| formula | case | method | remark | core-level Ni 2p3/2 binding-energy shift (relative to the substrate's own line) [eV] |
|---|---|---|---|---|
| clean (010)-oriented NiSi surface (Pnma convention, b shorter than a and c) | surface Ni atom (bonded to 5 Si, and to 2 Si of the adsorbate; 0.3 Å above the adsorbate-free surface's top heavy atom) beside intact adsorbed Si2H6, coverage 0.89 × 10¹⁴ cm⁻² | RPBE ΔSCF on r2SCAN+rVV10 geometries | its lab check passed, but had no case like this; the thin slab distorts; the surface is metastable, as it has a lower form; at best metastable, as a reacted form is lower | -0.24 |